First-principles data

an O vacancy near the interface of Hf0.5Zr0.5O2/SiO2 on Si(001), 0.1 Å into the amorphous SiO2 from interface 2, the first interface of SiO2 with Hf0.5Zr0.5O2, total charge +1, reaction: H in the O vacancy → the vacancy + H on a nearby anion / DFT (r2SCAN) (remark: one path at one site in one model; the products have a lower arrangement; not checked against measurements) / activation energy of the reverse reaction 0.09 eV / energy difference between final and initial states, E$_{f}$ − E$_{i}$ 2.07 eV
O₂Si≡Si• centre near the SiO$_{2}$/Si(110) interface, 1.4 Å into the amorphous SiO2 from interface 1, total charge 0, reaction: Si-H + H2O → Si-OH + H2 / r²SCAN+rVV10 (remark: one path at one site in one model; the products have a lower arrangement; not checked against measurements) / activation energy of the reverse reaction 1.74 eV / energy difference between final and initial states, E$_{f}$ − E$_{i}$ -0.09 eV
near-interface trivalent silicon (two Si back bonds, one O back bond), HfO$_{2}$ on Si(001), 0.4 Å into the Si from interface 1, the upper (001) face of Si against HfO2, total charge 0, reaction: Si-H → bare Si + H on a nearby anion / DFT (r2SCAN) (remark: one path at one site in one model; the products have a lower arrangement; the same calculation in HSE06 missed its lab check) / activation energy of the reverse reaction 0.11 eV / energy difference between final and initial states, E$_{f}$ − E$_{i}$ 1.63 eV
Si$_{0.5}$Ge$_{0.5}$(100)-2×1 capped with one F per dimer atom, etch step (*Si)2GeF2 + F(g) → (*Si)GeF3 + *Si• (F• breaking the Ge-Si back bond, from the Ge side; once the site has reacted with 1 F2), at a site where one Ge atom starts bonded to F at 1.72, F at 1.77, Si at 2.39, Si at 2.40 Å, 1.22 nm² cell / RPBE//r²SCAN+rVV10 (remark: r2SCAN+rVV10 missed its lab check on barriers; a barrierless path may exist; a lower path may exist; one random arrangement of the alloy; semilocal DFT tends to lower or remove radicals' barriers; the etchant has already bound at the start; the path was followed in a higher electronic state; the saddle covers only part of the step; the saddle may be that of another motion) / E$_{a}$,rev 0.50 eV